{"formula": "monoclinic IO2F (iodyl fluoride)", "sg": "#9", "xc": "r²SCAN+D3(BJ)", "remark": "doubtful: it relaxed to a cell whose proportions differ from the given one's by over 8%; without LO-TO splitting", "highest Γ-point phonon frequency [1/cm]": 890}
{"formula": "tetragonal potassium gallium tin sulfide (KGaSnS4)", "sg": "#82", "xc": "CAM-B3LYP", "theoretical bandgap energy [eV]": 6.2, "experimental value": "KGaSnS4 (cubic, Pa-3): band gap 2.1 eV"}